DFT results

* short-circuited MIM structure (insulator: wurtzite AlN(0001), electrodes: RhAl(110)), 8 cation layers thick, CsCl-type RhAl strained to match the film, abrupt interfaces, single domain: RPBE on r²SCAN+rVV10 geometries (remark: the same calculation in HSE06 missed its lab check; the electrode is strained by up to 6.4%; sensitive to the k-mesh) Φn (P pointing away from the interface) 2.70 eV, EC − EF at the interface that the polarisation points towards 2.55 eV, hole Schottky barrier height with polarization pointing away from the interface 1.63 eV, EF − EV at the interface that the polarisation points towards 1.78 eV
* zinc blende Si0.5Ge0.5, Cu substituting for Si (CuSi), chemically ordered alloy, most stable configuration at every charge state: HSE06 (remark: not checked against measurements) lowest principal value of the force dipole tensor at defect charge q = -2, Fermi level at the top of the valence band (positive when it dilates the crystal) -4.3 eV, elastic dipole tensor, middle principal component, q = -2, EF at VBM, positive if the defect expands the lattice 2.0 eV, largest elastic dipole eigenvalue at charge -2, Fermi energy at the valence-band maximum (positive if the lattice expands) 2.0 eV
* C (space group Fd-3m), diffusion of the In_{C}-V_{C} complex, path: the lowest for long-range travel, charge +1: r2SCAN (remark: this method missed its lab check) lowest principal value of the elastic dipole difference, saddle point minus orientation-averaged ground state (positive = expansive) -17.5 eV, intermediate principal value of the saddle-point elastic dipole tensor relative to the orientation-averaged ground state (positive = expansive) 19.2 eV, highest principal value of the activation elastic dipole tensor (saddle point minus orientation-averaged ground state, positive for expansion) 61.0 eV
* amorphous In-Ga-Zn oxide (In:Ga:Zn = 3:1:2), In atom (bonded to 6 O at 2.06 to 2.33 Å), defect-free, quenched sample 1: HSE06 on r²SCAN geometries (remark: such values missed their lab check, which had only other elements; a learned potential made the glass) ¹¹⁵In quadrupolar coupling constant C_Q 198 MHz
* amorphous In-Zn-O with In:Zn = 1:5, O atom (bonded to 1 In and 3 Zn; 3.64 Å from the defect) at interstitial H (charge +1; as a hydroxyl; nearest metals Zn at 2.3 Å, Zn at 2.4 Å, Zn at 2.4 Å, Zn at 2.5 Å and Zn at 2.9 Å): LAK on r²SCAN geometries (remark: such values missed their lab check; a learned potential made the glass; includes a lasting rearrangement of the glass) ¹⁷O quadrupolar coupling constant C_Q 1.58 MHz
* bare monoclinic-phase ZrO2 (-111) substrate, C atom (in C3H8N; bonded to 3 H and N) of the adsorbed product of the step Hf(NEtMe)4 → Hf(NEtMe)3* + NEtMe*, 0.75 nm⁻² coverage: r²SCAN ΔSCF on r²SCAN+rVV10 geometries (remark: not checked against measurements; the product may have lower forms) C 1s CLS (reference: C bound to 3 H and 1 N in gas-phase TEMAHf) -0.68 eV, C 1s initial-state shift vs. C bonded to 3 H and N in TEMAHf vapor 0.47 eV, C 1s final-state shift vs. C bonded to 3 H and N in TEMAHf vapor -1.15 eV
* bare Mo(110), MoCl5 adsorbed on a full inhibitor layer of ethanol (bound by EtOH → C2H5O* + ½ H2; 5.9 per nm²), less one molecule per cell,, 1.54 nm² cell: r²SCAN+rVV10 (remark: not checked against measurements; the inhibitors move aside, over an unknown barrier; the reference layer relaxed to a lower form) adsorption energy of the intact molecule, negative when bound -5.56 eV
* beta-Si3N4, O–O defect pair (ON–ON), charge 0, on the N site with 3 Si at 1.73 to 1.74 Å, atom: O with 2 Si at 1.61 to 1.62 Å, part of the defect: PBEsol ΔSCF on r²SCAN geometries (remark: such values missed their lab check) O 1s core-level binding energy shift relative to substitutional O on the N site in charge state +1 -2.45 eV
* the reaction CH3CHCH2* → CH3CHCH* + H* on Si-terminated tetragonal WSi2(112): RPBE//rev-vdW-DF2 (remark: not checked against measurements) energy change of the surface reaction, each species adsorbed on its own -0.28 eV
* amorphous oxide with a metal composition of In:Ga:Zn = 2:1:1, O atom (bonded to 3 In; 2.98 Å from the defect) at an O vacancy holding one H (charge +1; as H on metal; the missing O was bonded to 1 In, 1 Ga and 1 Zn; nearest metals Ga at 1.7 Å, Zn at 2.1 Å, In at 2.1 Å, In at 3.6 Å and In at 3.8 Å): HSE06 on r²SCAN geometries (remark: such values missed their lab check; a learned potential made the glass) ¹⁷O quadrupolar coupling constant C_Q 5.51 MHz
* amorphous HfO2 film surface with an areal OH density of 6.7/nm², reaction O-H* + Ru(tmm)(CO)3 → O-Ru(CO)3(tmm·H)* (Ru(tmm)(CO)3 = tricarbonyl(trimethylenemethane)ruthenium) at a full inhibitor layer of trimethoxy(propyl)silane (bound by Si(nPr)(OMe)3 + H* → SiC5H13O2* + CH4O; 2.5 per nm²), less one molecule per cell,, at a gas pressure of 10 Pa, in a 1.19 nm² simulation cell: transition-state theory on HSE06-D3(BJ)//r²SCAN+rVV10 (remark: not checked against measurements; one patch of a glass that a learned potential made; with estimated vibrations) Arrhenius parameter Ea for the rate constant from the adsorbed state at 250 °C 1.62 eV, lg(k/s⁻¹) for the reaction starting from the adsorbed state, 250 °C -3.7, log10 of the reactive sticking coefficient at 250 °C -15.1
* threefold-coordinated N with a dangling bond (bonded to three Ga) near SiO2/GaN interfaces on polar GaN faces, 0.8 Å into the GaN from interface 2, the N face, (000-1), of GaN against SiO2, total charge 0, reaction: N-H → bare N + H on a nearby anion: r²SCAN + transition-state theory with a kT/h prefactor (remark: one path at one site in one model; not checked against measurements) log10 of the forward rate constant (s⁻¹) from the ZPE-corrected barrier at 125 °C -2.7, log10 of the forward rate constant (s⁻¹) from the ZPE-corrected barrier at 400 °C 3.9
* gaseous GeMe3(CH2tBu)⁺, doublet, cation of: trimethyl(neopentyl)germane: ωB97X-D3(BJ) Ge Hirshfeld charge 0.52 e, sum of Hirshfeld atomic charges within each CH3 ligand 0.02 e, Hirshfeld charge on the neopentyl ligand 0.41 e, Hirshfeld spin population on the Ge atom 0.19, Hirshfeld spin population on each methyl ligand 0.04, Hirshfeld spin population on the neopentyl ligand 0.69
* Tb-substituted m-phase Hf0.5Zr0.5O2 (P21/c) with a Tb cation fraction of 12.5% and a compensating O-vacancy fraction of 3.12%, zero pressure, one Hf14Zr14Tb4O62 SQS: r2SCAN (remark: not checked against measurements; 4f levels left out) calculated VBM–CBM gap (counting any defect levels) 4.12 eV
* SiH3CH2CHCH2/CoSi(100) with mixed Co/Si termination: r²SCAN+rVV10//rev-vdW-DF2 (remark: the same calculation in rev-vdW-DF2 missed its lab check; some starts fell apart, so it may be short-lived; the slab's lower magnetic state isn't used) adsorption energy E_ads (negative = bound) -2.53 eV, formation energy referenced to gas-phase CH4, SiH4 and H2 0.88 eV
* initially bare wurtzite ZnO(10-10), after adsorbing 4.5 HCl per nm², 1.34 nm² cell: r²SCAN+rVV10 (remark: from a provisional projection) mean ICOHP per H–O bond, added H with 1 O neighbours -9.18 eV, mean H-O bond order (ICOBI) for added H bonded to 1 O 0.75
* *CH3CHCH2 → *CH3CHCH + *H over Rh(211): optB88-vdW//rev-vdW-DF2 (remark: the same calculation in rev-vdW-DF2 missed its lab check) barrier height from the adsorbed reactant to the transition state 0.49 eV, TS energy vs. gas-phase reactant -1.15 eV
* dried amorphous SiO2 surface with strained, exposed Si and a free OH density of 1.4 nm⁻², Cl atom (in Cl3Si; bonded to Si; one of 3 alike) of reacted SiHCl3 (split into Cl3Si (on O) and H (on Si)), 0.69 nm⁻² coverage: HSE06 ΔSCF on r²SCAN+rVV10 geometries (remark: its lab check passed, but had no case like this; one small patch, and a learned potential made the glass; the surface is metastable, as it has a lower form; other products may be lower) Cl 2p3/2 XPS peak position on a binding-energy scale zeroed at the adsorbate-free surface's vacuum level and calibrated with one measured line 206.06 eV
* In2O3 in the amorphous phase, In atom (bonded to 5 O; 3.67 Å from the defect) at interstitial H (charge -1; as H on metal; nearest metals In at 1.8 Å, In at 2.0 Å, In at 2.8 Å, In at 3.2 Å and In at 3.3 Å): r2SCAN (remark: such values missed their lab check, which had only other elements; a learned potential made the glass; usually not the lowest form at this charge) ¹¹⁵In quadrupolar coupling constant C_Q 124 MHz, EFG asymmetry parameter η 0.63
* SiCl* + H* → HCl* + Si* on an Ni/Si-terminated NiSi(111) slab: rev-vdW-DF2 (remark: not checked against measurements) energy change of the surface reaction, each species adsorbed on its own 1.51 eV
* Al adatom defect in free-standing monolayer MoS2 (2H phase): rev-vdW-DF2 (remark: depends on the cell's size; a carrier spreads over the cell; not checked against measurements) E_form (neutral, fcc Al reference) 1.75 eV
* clean ruthenium (0001) surface, reaction C5H5* → C5H4* + H* (ligand's decomposition on a metal; following CpH → C5H5* + H), A = 1.01 nm² per surface cell: r²SCAN+rVV10 transition-state interatomic distance of the C–H bond broken in the reaction 1.66 Å, lower bound on ν_imag at the transition state 889 cm^-1
* initially clean rutile TiO2(110) with 3.5 adsorbed HBr molecules per nm², removal of one surface atom as TiBr4(g), surface area of 1.15 nm² per cell: rev-vdW-DF2//r²SCAN+rVV10 (remark: not checked against measurements; an upper bound; sensitive to the slab's thickness) E_rem, lowest value among the sites found, any ligands sourced from the surface 4.17 eV
* Tc + Te system (two neutral atoms in free space), b = 0 trajectory on the lowest electronic state found, as a function of relative translational energy: scalar-relativistic CCSD(T) (remark: not checked against measurements) closest-approach distance at 1000 eV 0.710 Å, closest-approach distance at 3000 eV 0.510 Å